Simulation summary

## Cl in bcc W at the Σ = 3 symmetric tilt boundary, GB plane (112), rotation axis [1-10], lowest-energy site, one solute atom per 0.74 nm²
DFT (r2SCAN) results
shortest Cl-W distance from the solute: 2.38 Å
net Bader charge of the Cl solute: -0.79 e
V_Voronoi of the Cl solute: 16.3 Å^3